formula	space group	system	method	remark	result
antipolar Pbca Hf0.5Zr0.5O2 co-doped with 12.5% Al on the cation sublattice and 6.25% F on the anion sublattice	-	unstressed, disorder represented by a single Hf14Zr14Al4O60F4 quasirandom cell	r2SCAN	not checked against measurements	shortest lattice parameter of the pseudocubic cell 5.012 Å; pseudocubic lattice parameter b_pc, with a_pc ≤ b_pc ≤ c_pc 5.064 Å; max(a_pc, b_pc, c_pc) 5.218 Å
TiRu	Pm-3m	neutral vacant ruthenium site	r2SCAN	not checked against measurements	E_form vs. elemental bulk Ru 2.89 eV
bare W(110) surface	-	reaction HfCp(NMe2)3 → Hf(C5H5)(NMe2)2* + NMe2* (HfCp(NMe2)3 = (cyclopentadienyl)tris(dimethylamido)hafnium) at a full inhibitor layer of thiophene (bound by thiophene → C4H4S*; 2.7 per nm²), 1.48 nm² supercell, gas pressure 10 Pa	transition-state theory on r2SCAN+rVV10	not checked against measurements; other bonds change too; with estimated vibrations	log10 of the pre-exponential factor for the reaction from the adsorbed state in s⁻¹ at 250 °C 8.2; log10 of the rate constant from the adsorbed state in s⁻¹ at 250 °C -2.0
gas-phase dissociation ZnEt → Zn + C2H5	-	-	ωB97M-V//ωB97X-D3(BJ)	not checked against measurements	bond dissociation energy at 0 K 0.41 eV
Al(CH3)ClF* → AlClF* + CH3* on Al/Ir-terminated IrAl(110)	-	-	r2SCAN+rVV10//rev-vdW-DF2	the same calculation in rev-vdW-DF2 missed its lab check; an earlier saddle may be higher	E_TS − E_IS, with the adsorbed reactant as initial state 0.36 eV; energy of the activated complex relative to the reactant in the gas phase -1.99 eV
bare RuAl(110)	-	Al atom (bonded to 3 C, and to 2 Ru and Al of the surface) of intact adsorbed AlMe3, coverage 1.00 per nm²	r2SCAN ΔSCF on r2SCAN+rVV10 geometries	its lab check passed, but had no case like this	Al 2p3/2 BE shift from the substrate signal 1.13 eV; Al 2p3/2 core-level shift excluding final-state screening, relative to the same line of the substrate 0.65 eV; final-state term of ΔE_B(Al 2p3/2) relative to the substrate peak 0.48 eV
H/Si(110) surface, H-covered everywhere but the reaction site	-	reaction SiH2Cl2(g) → SiH2Cl* + Cl* (dissociative adsorption) at two top atoms that surface each other across a trough (bare Si and bare Si), surface supercell of 1.25 nm²	transition-state theory on r2SCAN+rVV10	this method missed its lab check on barriers; a lower path may exist	log10 r (r in s⁻¹ per free site), from the gas phase at 1 Torr and 400 °C 0.2; log10 r (r in s⁻¹ per free site), from the gas phase at 1 Torr and 600 °C 0.6; log10 r (r in s⁻¹ per free site), from the gas phase at 1 Torr and 800 °C 0.9; log10 r (r in s⁻¹ per free site), from the gas phase at 1 Torr and 1000 °C 1.1; log10 of the rate constant in s⁻¹ from the adsorbed state at 400 °C 8.7; log10 of the rate constant in s⁻¹ from the adsorbed state at 600 °C 9.4
one F atom replacing one O atom in a-InGaZnO4 at a reduced density of 5.53 g/cm³	-	nearest neighbors of the original O atom: Ga (1.83 Å), Zn (1.98 Å), In (2.16 Å), Zn (2.49 Å), E_F = E_C, vs. ½F2 and ½O2	HSE06	a learned potential made the glass; not checked against measurements; one site in one model	formation energy in charge state +1 -0.53 eV
unsupported 6-cation-layer (010) slab cleaved from ferroelectric o-ZrO2 (Pca21)	-	polar axis: c, adsorbed NH3: 2 per face, cell area: 27 Å²	one-shot HSE06 on r2SCAN+rVV10 orbitals and geometries	not checked against measurements; sensitive to the arrangement of H; the k-mesh can miss a band edge	bulk-referenced electron affinity (average of the two surfaces) 0.47 eV
interstitial S in the subsurface of Al/Sc-terminated Al3Sc(111)	-	1.1 S/nm², most stable site at depth ≤ 2.15 Å	rev-vdW-DF2	metastable, as a structure with a displaced host atom lies over 1 eV lower	height of S relative to the top atomic plane of the clean surface -1.02 Å; d_min(S–Sc) 2.34 Å; d_min(S–Al) 2.40 Å; Bader charge on S -1.96 e
gaseous CFClBr⁻	-	singlet, anion of: bromochlorofluoromethyl radical	ωB97X-D3(BJ)	-	zero point energy (ZPE) 0.171 eV
7 at.% F-doped silica glass (SiOF) modeled as Si36F8O68	-	one H2 molecule, in the transition state at the diffusion bottleneck of one model cell, within a ring of 8 silicon and 8 oxygen atoms, centred 1.83 Å from the nearest atom of the undistorted glass, with a closest contact of 2.09 Å between H and F	r2SCAN+rVV10	the glass is a bond-switching model	net AIM charge on the molecule 0.02 e; intramolecular bond length 0.738 Å; greatest distance moved by any atom of the glass 0.60 Å; E_strain (glass) 0.23 eV